Relaxed structures from a DFT study of interstitial O near the interface of orthorhombic Hf0.5Zr0.5O2(100) on amorphous SiO2

They can include metastable forms and reference structures, such as a clean host or a free molecule. Learned potentials proposed many of the starting structures, and made any amorphous part.

A periodic cell (Hf25O175Si37Zr25, charge +1, net moment 1 μB), relaxed in r2SCAN:
262
Lattice="11.3069 0 0 0.0483 11.343 0 0 0 25.8547" pbc="T T T"
O 9.697 8.007 0
O 11.152 10.276 0.017
O 2.84 5.963 0.051
O 6.88 1.05 0.153
O 4.736 7.734 0.24
O 9.376 1.95 0.262
O 0.359 6.784 0.29
O 7.173 8.822 0.281
O 2.412 10.838 0.301
O 4.836 4.098 0.409
Zr 2.434 1.824 0.846
Zr 9.112 4.15 0.95
O 4.496 1.137 1.015
Hf 1.074 4.966 0.984
Zr 11.333 8.609 1.182
Hf 5.945 2.79 1.34
Zr 4.634 5.871 1.25
Zr 6.849 10.733 1.29
Hf 10.481 0.627 1.437
Hf 8.238 7.424 1.391
Hf 3.658 9.568 1.382
O 8.802 10.76 1.743
O 6.572 6.239 1.812
O 1.966 8.466 1.754
O 10.902 3.722 1.851
O 4.095 1.894 2.213
O 0.97 1.102 2.446
O 7.71 3.331 2.421
O 1.999 3.464 2.451
O 9.94 7.952 2.548
O 5.394 10.139 2.54
O 3.201 5.63 2.599
O 8.884 5.648 2.582
O 11.067 10.252 2.676
O 6.444 1.097 2.762
O 4.19 7.988 2.757
O 0.71 6.187 2.91
O 5.316 4.111 2.989
O 7.524 8.663 2.994
O 3.066 10.783 3.011
O 9.807 1.625 3.109
Zr 0.288 2.879 3.626
Zr 7.066 5.138 3.646
Zr 2.439 7.349 3.636
Zr 9.293 9.713 3.727
Zr 4.699 0.543 3.839
Hf 7.983 1.834 4.026
Hf 3.448 4.123 4.004
Hf 10.314 6.328 4.017
Hf 5.717 8.584 4.04
Hf 1.263 10.932 3.997
O 3.559 2.05 4.542
O 10.359 4.27 4.513
O 5.865 6.55 4.49
O 1.287 8.839 4.461
O 8.085 11.115 4.516
O 0.539 1.31 5.039
O 7.311 3.571 5.052
O 2.787 5.834 5.091
O 9.603 8.115 5.059
O 5.098 10.327 5.122
O 1.704 3.584 5.236
O 8.502 5.847 5.234
O 3.979 8.089 5.319
O 10.754 10.414 5.264
O 6.187 1.298 5.359
O 4.709 4.281 5.715
O 0.234 6.558 5.694
O 7.016 8.833 5.714
O 2.545 11.117 5.687
O 9.187 2.028 5.755
Zr 2.334 1.843 6.324
Zr 9.125 4.101 6.313
Zr 4.601 6.357 6.322
Zr 0.1 8.655 6.28
Zr 6.898 10.899 6.356
Hf 10.394 0.658 6.634
Hf 8.162 7.431 6.622
Hf 5.867 2.913 6.69
Hf 1.378 5.156 6.663
Hf 3.671 9.691 6.663
O 6.461 6.253 7.124
O 1.943 8.579 7.131
O 4.167 1.758 7.221
O 10.973 3.991 7.163
O 8.726 10.848 7.179
O 0.854 1.14 7.609
O 7.641 3.452 7.726
O 3.154 5.677 7.691
O 9.932 7.967 7.65
O 5.439 10.245 7.711
O 11.063 10.235 7.833
O 8.809 5.703 7.862
O 4.294 7.998 7.902
O 6.562 1.17 7.993
O 2.015 3.41 7.95
O 0.768 6.272 8.347
O 7.546 8.579 8.348
O 9.788 1.774 8.424
O 5.252 3.982 8.426
O 3.085 10.838 8.389
Zr 6.967 5.242 8.943
Zr 2.522 7.444 8.91
Zr 9.25 9.748 8.917
Zr 4.781 0.656 9.005
Zr 0.2 2.907 8.977
Hf 10.237 6.438 9.209
Hf 1.239 10.84 9.166
Hf 5.725 8.721 9.328
Hf 7.96 1.946 9.375
Hf 3.441 4.051 9.381
O 5.716 6.626 9.698
O 1.219 8.779 9.654
O 10.326 4.372 9.837
O 3.553 1.987 10.016
O 8.312 11.292 9.982
O 0.652 1.233 10.117
O 2.743 5.838 10.272
O 9.629 8.172 10.253
O 5.156 10.476 10.304
O 7.318 3.717 10.423
O 8.431 5.997 10.424
O 10.738 10.399 10.381
O 6.209 1.468 10.645
O 1.62 3.559 10.647
O 3.91 8.221 10.562
O 0.029 6.564 11.037
O 7.048 8.971 10.963
O 4.682 4.318 11.062
O 2.261 10.844 11.133
O 9.183 2.221 11.159
Zr 2.194 1.558 11.543
Zr 9.053 4.298 11.525
Zr 4.467 6.426 11.477
Zr 0.169 8.687 11.478
Hf 10.014 0.424 11.69
Zr 6.764 10.974 11.72
Hf 1.245 5.276 11.884
Hf 8.262 7.58 11.867
Hf 5.911 3.055 12.132
O 6.403 6.413 12.17
O 1.869 8.242 12.299
Hf 3.387 9.54 12.336
O 10.876 4.002 12.539
O 0.287 1.488 12.616
O 8.491 11.128 12.622
O 3.026 5.809 12.86
O 9.916 8.204 12.904
O 3.491 0.951 12.979
O 8.789 5.827 13.022
O 11.005 10.348 12.967
O 5.214 10.386 13.134
O 6.101 1.279 13.16
O 7.45 3.831 13.238
O 4.629 7.774 13.2
O 1.896 3.274 13.294
Si 0.281 2.87 13.434
O 4.525 3.407 13.581
Si 6.121 7.275 13.59
O 7.314 8.316 13.555
Si 4.819 0.502 13.816
O 0.813 5.861 13.801
Si 10.363 9.298 14.045
Si 7.805 5.172 14.165
O 2.727 9.87 14.194
Si 3.164 3.499 14.41
Si 2.294 6.12 14.352
O 6.483 6.047 14.629
O 0.334 8.715 14.828
O 11.008 2.637 14.872
O 9.231 9.628 15.149
O 2.896 4.876 15.203
O 2.57 7.441 15.21
Si 1.903 8.922 15.195
O 4.778 0.668 15.437
O 2.856 2.325 15.486
O 8.67 4.967 15.504
O 0.344 0.234 15.994
Si 11.035 1.706 16.196
Si 4.104 1.827 16.384
O 9.5 7.345 16.414
O 5.04 3.165 16.521
O 9.482 1.521 16.6
Si 9.215 8.934 16.632
Si 9.406 5.763 16.721
O 1.814 9.52 16.715
O 10.798 4.982 17.006
Si 0.561 10.438 17.164
O 0.526 2.576 17.299
O 7.486 3.085 17.282
O 7.789 9.153 17.424
O 10.469 9.621 17.419
Si 6.034 3.614 17.718
Si 8.665 2.158 17.839
O 3.691 1.402 17.895
Si 11.07 3.778 18.072
O 6.108 5.196 18.086
O 8.659 5.595 18.13
O 0.89 11.233 18.534
O 8.002 0.957 18.676
O 9.716 3.083 18.672
Si 7.054 8.929 18.884
O 5.555 2.822 19.042
Si 7.33 5.828 18.982
O 5.436 9.095 19.164
Si 4.268 1.897 19.347
O 0.685 4.313 19.255
O 7.278 7.395 19.291
O 1.221 6.927 19.647
O 7.754 9.965 19.909
Si 8.397 0.076 19.966
Si 0.269 10.93 19.993
O 10.024 11.262 20.027
O 4.767 0.614 20.168
Si 1.09 5.444 20.293
O 0.484 9.366 20.26
O 3.279 2.711 20.36
O 7.433 5.057 20.393
O 3.05 8.728 20.383
Si 1.531 8.211 20.596
Si 4.656 8.83 20.582
O 2.529 5.126 20.934
O 0.916 0.495 21.112
O 5.011 4.475 21.198
O 7.939 0.892 21.26
O 5.189 7.49 21.329
Si 3.515 3.956 21.401
O 11.325 5.516 21.519
Si 4.66 0.203 21.734
Si 6.536 4.645 21.665
O 4.985 9.966 21.695
O 1.174 7.785 22.137
O 7.113 3.262 22.238
O 3.205 0.497 22.312
Si 7.205 1.672 22.43
Si 1.629 0.708 22.521
O 5.736 1.02 22.628
O 6.517 5.812 22.805
Si 0.397 6.483 22.76
Si 5.448 7.028 22.854
O 3.331 3.674 22.997
O 1.271 2.194 23.082
O 4.049 6.56 23.529
O 1.188 10.954 23.632
O 8.137 1.478 23.748
O 1.539 5.82 23.706
O 10.407 6.749 23.672
O 6.027 8.23 23.796
Si 2.401 2.875 24.058
Si 2.727 6.637 24.442
O 3.159 1.678 24.809
O 2.304 8.214 24.788
Si 1.102 11.092 25.222
Si 8.002 1.943 25.26
Si 10.197 6.456 25.268
Si 5.763 8.695 25.307
O 1.86 3.566 25.492
O 10.686 4.804 25.536
O 7.437 3.421 25.647
O 5.161 10.148 25.735
O 0.597 1.223 25.782
O 8.644 5.922 25.81

A periodic cell (Hf25O175Si37Zr25, charge +1, net moment 1 μB), relaxed in r2SCAN:
262
Lattice="11.3069 0 0 0.0483 11.343 0 0 0 25.8547" pbc="T T T"
O 11.02 10.308 0.007
O 6.732 1.219 0.114
O 2.911 6.019 0.12
O 5.132 4.386 0.243
O 9.322 1.886 0.267
O 0.391 6.824 0.331
O 4.929 7.739 0.255
O 7.254 8.92 0.315
O 2.27 10.87 0.314
Zr 9.244 4.149 0.942
Zr 2.156 1.79 0.993
Hf 1.213 5.073 1.048
O 4.22 2.208 1.091
Hf 3.504 9.325 1.056
Hf 6.108 3.031 1.227
Zr 11.29 8.648 1.18
Zr 6.742 10.834 1.235
Zr 4.664 5.933 1.316
Hf 8.256 7.426 1.389
Hf 10.362 0.598 1.47
O 3.946 0.925 1.661
O 11.02 3.645 1.804
O 8.685 10.803 1.77
O 6.631 6.247 1.863
O 1.857 8.426 1.88
O 7.768 3.383 2.422
O 0.871 1.036 2.466
O 2.038 3.318 2.502
O 5.402 10.075 2.478
O 3.083 5.555 2.553
O 8.941 5.631 2.574
O 9.941 7.944 2.552
O 6.302 1.21 2.681
O 4.167 7.892 2.662
O 10.976 10.236 2.687
O 5.282 4.146 2.905
O 0.683 6.106 2.931
O 9.746 1.642 3.116
O 7.536 8.554 3.056
O 2.998 10.603 3.054
Zr 7.099 5.161 3.645
Zr 2.432 7.339 3.642
Zr 4.6 0.444 3.727
Zr 0.235 2.852 3.664
Zr 9.225 9.673 3.754
Hf 7.89 1.825 4.009
Hf 3.439 4.079 3.979
Hf 10.304 6.321 4.027
Hf 5.678 8.564 3.98
Hf 1.237 10.84 3.996
O 3.527 1.995 4.394
O 10.33 4.247 4.51
O 5.811 6.516 4.472
O 1.209 8.774 4.491
O 8.014 11.107 4.474
O 0.507 1.267 5.032
O 7.269 3.562 5.037
O 2.767 5.798 5.08
O 9.573 8.086 5.078
O 5.066 10.303 5.079
O 1.69 3.544 5.232
O 8.474 5.828 5.221
O 6.158 1.282 5.335
O 3.93 8.07 5.265
O 10.7 10.38 5.28
O 9.141 2.006 5.737
O 4.675 4.235 5.694
O 0.2 6.52 5.718
O 6.971 8.812 5.692
O 2.505 11.088 5.687
Zr 2.306 1.8 6.293
Zr 9.097 4.073 6.311
Zr 4.571 6.332 6.29
Zr 0.061 8.629 6.3
Zr 6.854 10.888 6.324
Hf 10.358 0.64 6.623
Hf 8.119 7.421 6.617
Hf 3.648 9.668 6.642
Hf 5.844 2.882 6.668
Hf 1.363 5.125 6.658
O 10.947 3.962 7.15
O 6.429 6.221 7.104
O 1.922 8.561 7.127
O 4.135 1.726 7.174
O 8.686 10.824 7.157
O 0.833 1.127 7.598
O 7.617 3.43 7.717
O 3.137 5.656 7.683
O 9.892 7.949 7.656
O 5.406 10.228 7.685
O 8.78 5.683 7.849
O 11.031 10.225 7.839
O 1.991 3.39 7.942
O 4.276 7.975 7.87
O 6.527 1.157 7.982
O 0.75 6.256 8.343
O 7.512 8.559 8.334
O 9.761 1.754 8.413
O 5.227 3.951 8.415
O 3.059 10.816 8.375
Zr 6.94 5.22 8.929
Zr 2.501 7.43 8.895
Zr 9.213 9.742 8.911
Zr 4.749 0.64 8.986
Zr 0.177 2.89 8.967
Hf 10.211 6.424 9.197
Hf 1.215 10.831 9.161
Hf 5.698 8.707 9.313
Hf 7.93 1.931 9.367
Hf 3.418 4.038 9.367
O 1.202 8.772 9.648
O 5.694 6.609 9.685
O 10.301 4.36 9.817
O 3.521 1.97 9.988
O 8.27 11.28 9.959
O 0.62 1.22 10.121
O 9.605 8.164 10.244
O 2.727 5.828 10.264
O 5.141 10.467 10.282
O 7.298 3.708 10.42
O 8.409 5.986 10.411
O 10.709 10.391 10.377
O 3.89 8.207 10.549
O 6.184 1.461 10.646
O 1.599 3.552 10.635
O 7.024 8.96 10.945
O 11.313 6.557 11.023
O 9.168 2.213 11.146
O 4.658 4.299 11.059
O 2.254 10.842 11.132
Zr 2.181 1.557 11.535
Zr 9.04 4.292 11.512
Zr 4.455 6.41 11.467
Zr 0.143 8.679 11.465
Hf 10.015 0.428 11.689
Zr 6.743 10.969 11.708
Hf 1.236 5.282 11.872
Hf 8.244 7.573 11.852
Hf 5.904 3.054 12.139
O 6.388 6.399 12.164
O 1.841 8.234 12.294
Hf 3.365 9.519 12.329
O 10.873 4.008 12.513
O 0.279 1.498 12.632
O 8.477 11.124 12.596
O 3.01 5.825 12.855
O 9.897 8.205 12.895
O 3.483 0.998 12.976
O 8.784 5.827 13.008
O 10.992 10.348 12.96
O 5.177 10.397 13.119
O 6.092 1.279 13.166
O 7.455 3.828 13.241
O 4.619 7.77 13.192
O 1.906 3.296 13.275
Si 0.29 2.897 13.422
O 7.295 8.318 13.535
O 4.541 3.439 13.601
Si 6.111 7.267 13.582
Si 4.798 0.512 13.813
O 0.797 5.87 13.79
Si 10.342 9.301 14.034
Si 7.816 5.174 14.164
O 2.702 9.88 14.182
Si 2.274 6.141 14.347
Si 3.166 3.525 14.406
O 6.492 6.049 14.626
O 0.308 8.732 14.835
O 11.051 2.727 14.879
O 9.203 9.626 15.133
O 2.886 4.901 15.197
O 2.538 7.462 15.213
Si 1.876 8.948 15.199
O 4.748 0.67 15.438
O 2.858 2.359 15.49
O 8.695 4.987 15.5
O 0.36 0.306 15.956
Si 11.08 1.788 16.194
Si 4.088 1.831 16.396
O 9.508 7.367 16.45
O 9.525 1.606 16.585
O 5.056 3.139 16.572
Si 9.208 8.959 16.628
Si 9.411 5.779 16.733
O 1.784 9.576 16.712
O 10.812 5.028 17.053
Si 0.535 10.518 17.139
O 0.57 2.647 17.308
O 7.5 3.058 17.362
O 7.783 9.166 17.421
O 10.445 9.7 17.396
Si 6.039 3.556 17.79
O 3.644 1.404 17.904
Si 8.727 2.166 17.867
Si 11.105 3.824 18.114
O 8.632 5.569 18.117
O 6.088 5.132 18.186
O 0.763 0.041 18.483
O 8.151 0.897 18.669
O 9.764 3.096 18.711
Si 7.097 8.925 18.898
Si 7.336 5.807 19.013
O 5.561 2.709 19.086
O 5.494 9.12 19.214
O 0.699 4.354 19.321
O 7.291 7.381 19.277
Si 4.221 1.852 19.372
O 1.287 6.946 19.672
O 7.865 9.925 19.913
Si 8.476 0.048 19.996
Si 0.335 10.995 19.975
O 0.614 9.428 20.071
O 4.611 0.532 20.195
O 10.096 11.278 20.217
Si 1.179 5.476 20.345
O 3.285 2.705 20.41
O 7.494 5.08 20.442
O 3.126 8.737 20.442
Si 1.581 8.267 20.57
Si 4.731 8.828 20.636
O 2.654 5.163 20.904
O 1.076 0.511 21.084
O 7.9 0.881 21.229
O 5.098 4.403 21.223
Si 3.58 3.967 21.414
O 5.269 7.484 21.368
O 0.2 5.546 21.641
Si 6.605 4.646 21.714
Si 4.667 0.178 21.775
O 5.084 9.961 21.751
O 1.086 7.97 22.091
O 7.223 3.274 22.28
Si 7.221 1.677 22.416
O 3.253 0.4 22.497
Si 1.673 0.662 22.554
O 5.718 1.103 22.584
Si 0.477 6.64 22.811
O 6.538 5.793 22.86
Si 5.52 7.056 22.912
O 3.356 3.734 23.019
O 1.395 2.14 23.183
O 4.124 6.729 23.643
O 1.087 10.943 23.617
O 8.125 1.397 23.744
O 10.44 6.786 23.687
O 1.648 6.213 23.827
O 6.217 8.245 23.795
Si 2.493 2.922 24.108
Si 2.846 6.964 24.632
O 3.32 1.682 24.857
Si 7.986 1.957 25.222
O 2.652 8.486 25.154
Si 0.975 11.09 25.206
Si 10.255 6.464 25.277
Si 5.895 8.738 25.281
O 1.959 3.568 25.524
O 10.791 4.83 25.548
O 7.588 3.496 25.559
O 5.2 10.172 25.634
O 0.499 1.249 25.73
O 8.719 5.912 25.832
O 9.713 8.012 25.847

A periodic cell (Hf25O175Si37Zr25, charge +2), relaxed in r2SCAN:
262
Lattice="11.3069 0 0 0.0483 11.343 0 0 0 25.8547" pbc="T T T"
O 11.134 10.348 0.039
O 2.868 6.083 0.128
O 5.022 10.559 0.054
O 6.775 1.107 0.232
O 4.925 7.863 0.221
O 7.203 8.99 0.219
O 9.32 1.958 0.292
O 0.315 6.829 0.313
O 4.888 4.221 0.412
O 2.395 10.962 0.357
Zr 9.095 4.168 0.94
Hf 1.069 5.014 0.949
Zr 2.404 1.89 0.983
Zr 11.275 8.67 1.171
Hf 3.53 9.385 1.192
Zr 4.637 5.953 1.29
Hf 10.47 0.684 1.446
Hf 5.899 2.836 1.356
Hf 8.21 7.476 1.383
Zr 6.879 10.755 1.389
O 4.236 1.665 1.802
O 10.909 3.743 1.824
O 6.576 6.3 1.843
O 8.837 10.802 1.774
O 1.837 8.476 1.88
O 7.682 3.371 2.422
O 2.014 3.463 2.432
O 0.943 1.143 2.468
O 9.897 7.986 2.538
O 5.301 10.128 2.452
O 3.197 5.627 2.632
O 8.869 5.682 2.568
O 4.141 7.948 2.678
O 11.057 10.281 2.689
O 6.463 1.083 2.781
O 0.691 6.162 2.923
O 7.474 8.785 2.926
O 5.293 4.086 3.006
O 2.996 10.747 2.985
O 9.789 1.681 3.121
Zr 0.254 2.91 3.635
Zr 2.398 7.349 3.647
Zr 4.598 0.561 3.655
Zr 7.057 5.162 3.651
Zr 9.292 9.752 3.739
Hf 7.953 1.871 4.038
Hf 3.434 4.123 4.009
Hf 10.291 6.347 4.01
Hf 5.651 8.632 3.988
Hf 1.252 10.934 3.998
O 3.48 2.035 4.452
O 10.317 4.292 4.508
O 5.827 6.578 4.463
O 1.254 8.843 4.501
O 8.093 11.152 4.525
O 0.503 1.331 5.04
O 9.574 8.134 5.049
O 7.293 3.609 5.063
O 2.759 5.847 5.112
O 5.061 10.381 5.052
O 1.675 3.601 5.23
O 8.47 5.877 5.22
O 6.171 1.34 5.343
O 3.945 8.12 5.276
O 10.725 10.428 5.276
O 4.681 4.288 5.712
O 0.2 6.566 5.697
O 6.972 8.854 5.667
O 2.495 11.129 5.701
O 9.163 2.06 5.767
Zr 2.307 1.851 6.301
Zr 9.101 4.13 6.314
Zr 4.577 6.38 6.296
Zr 0.075 8.667 6.283
Zr 6.853 10.939 6.305
Hf 10.364 0.678 6.625
Hf 8.122 7.462 6.599
Hf 3.653 9.72 6.631
Hf 5.852 2.922 6.677
Hf 1.361 5.171 6.661
O 6.434 6.268 7.108
O 1.926 8.601 7.136
O 4.137 1.775 7.199
O 10.95 4.013 7.164
O 8.683 10.869 7.172
O 0.831 1.162 7.606
O 9.891 7.987 7.642
O 7.623 3.469 7.728
O 3.142 5.696 7.692
O 5.413 10.268 7.686
O 8.782 5.726 7.849
O 11.036 10.251 7.832
O 1.993 3.432 7.946
O 4.279 8.017 7.876
O 6.528 1.193 7.987
O 0.75 6.307 8.338
O 7.51 8.599 8.336
O 9.767 1.785 8.429
O 5.235 3.997 8.427
O 3.066 10.855 8.376
Zr 6.941 5.256 8.929
Zr 2.508 7.457 8.89
Zr 9.217 9.777 8.893
Zr 4.75 0.673 8.987
Zr 0.179 2.924 8.966
Hf 1.218 10.872 9.147
Hf 10.215 6.457 9.19
Hf 5.697 8.741 9.305
Hf 7.931 1.963 9.361
Hf 3.426 4.07 9.367
O 5.692 6.653 9.689
O 1.212 8.803 9.658
O 10.319 4.398 9.834
O 3.531 2.003 10.005
O 8.273 11.303 9.975
O 0.626 1.254 10.122
O 9.611 8.191 10.239
O 2.728 5.854 10.266
O 5.116 10.489 10.311
O 7.302 3.734 10.417
O 8.416 6.01 10.407
O 10.712 10.42 10.368
O 6.189 1.483 10.643
O 1.606 3.574 10.646
O 3.885 8.241 10.556
O 0.028 6.595 11.025
O 7.024 8.981 10.957
O 4.668 4.333 11.063
O 2.241 10.874 11.099
O 9.164 2.234 11.151
Zr 2.175 1.586 11.536
Zr 9.039 4.308 11.513
Zr 4.456 6.433 11.472
Zr 0.13 8.719 11.451
Hf 10.009 0.452 11.683
Zr 6.761 10.999 11.706
Hf 8.25 7.58 11.834
Hf 1.226 5.286 11.867
Hf 5.901 3.068 12.13
O 6.396 6.412 12.163
Hf 3.421 9.6 12.249
O 1.882 8.29 12.27
O 10.867 4.016 12.531
O 0.269 1.498 12.626
O 8.488 11.142 12.615
O 3.004 5.827 12.85
O 9.896 8.204 12.882
O 3.478 0.914 12.953
O 8.786 5.841 13.002
O 10.987 10.339 12.951
O 5.213 10.381 13.126
O 6.087 1.283 13.155
O 7.444 3.844 13.233
O 4.626 7.775 13.191
O 1.882 3.275 13.298
Si 0.262 2.885 13.44
O 7.294 8.343 13.526
O 4.504 3.394 13.576
Si 6.115 7.274 13.58
Si 4.809 0.498 13.807
O 0.802 5.887 13.793
Si 10.343 9.287 14.032
O 2.678 9.846 14.115
Si 7.827 5.178 14.162
Si 3.151 3.488 14.419
Si 2.288 6.123 14.351
O 6.518 6.075 14.632
O 0.321 8.704 14.803
O 10.978 2.678 14.877
O 9.211 9.589 15.136
O 2.887 4.876 15.195
O 2.563 7.447 15.206
Si 1.885 8.921 15.176
O 4.736 0.626 15.425
O 2.844 2.315 15.49
O 8.716 4.957 15.479
O 0.358 0.271 15.927
Si 11.046 1.735 16.195
Si 4.071 1.774 16.398
O 9.54 7.325 16.445
O 9.513 1.498 16.638
O 5.039 3.081 16.561
Si 9.235 8.914 16.632
Si 9.431 5.736 16.725
O 1.817 9.572 16.67
O 10.829 4.986 17.053
Si 0.56 10.498 17.122
O 0.552 2.603 17.289
O 7.49 2.971 17.354
O 7.806 9.109 17.413
O 10.484 9.656 17.377
Si 6.029 3.474 17.783
O 3.633 1.311 17.891
Si 8.713 2.099 17.906
Si 11.098 3.773 18.114
O 8.627 5.497 18.084
O 6.082 5.051 18.173
O 0.805 0.026 18.456
O 9.753 3.058 18.709
O 8.129 0.882 18.779
Si 7.118 8.843 18.887
Si 7.336 5.727 18.988
O 5.548 2.605 19.06
O 5.514 9.016 19.206
O 0.685 4.279 19.333
O 7.316 7.299 19.254
Si 4.22 1.735 19.365
O 1.309 6.855 19.667
O 7.887 9.831 19.904
Si 0.391 10.932 19.943
O 0.716 9.369 19.961
Si 8.565 11.284 20.03
O 10.142 11.153 20.146
O 4.642 0.414 20.174
O 3.261 2.567 20.401
O 7.495 4.996 20.413
Si 1.181 5.394 20.355
Si 1.61 8.19 20.536
O 3.17 8.601 20.458
Si 4.772 8.7 20.632
O 2.649 5.048 20.907
O 1.083 0.421 21.101
O 5.093 4.234 21.117
O 5.312 7.338 21.347
O 8.03 0.648 21.373
Si 3.575 3.839 21.389
Si 6.593 4.456 21.63
O 0.199 5.505 21.65
O 5.128 9.833 21.746
Si 4.701 0.054 21.758
O 1.047 7.955 22.048
O 7.273 3.102 22.145
Si 7.263 1.53 22.439
O 3.29 0.3 22.466
Si 1.726 0.615 22.55
O 5.752 0.984 22.557
O 6.447 5.515 22.847
Si 0.445 6.636 22.785
Si 5.546 6.851 22.87
O 3.407 3.675 23.011
O 1.455 2.101 23.154
O 4.13 6.745 23.659
O 10.403 6.8 23.659
O 1.168 10.932 23.667
O 8.085 1.367 23.831
O 1.623 6.244 23.818
O 6.439 7.885 23.762
Si 2.535 2.876 24.115
Si 2.825 6.989 24.608
O 5.274 10.069 24.594
O 3.362 1.8 25
Si 5.964 8.619 25.086
Si 10.174 6.49 25.242
O 2.613 8.5 25.179
Si 1.085 11.158 25.244
Si 7.934 1.937 25.301
O 1.881 3.634 25.464
O 10.678 4.843 25.513
O 7.425 3.444 25.634
O 0.59 1.297 25.778
O 8.632 5.955 25.811
O 9.66 8.047 25.831
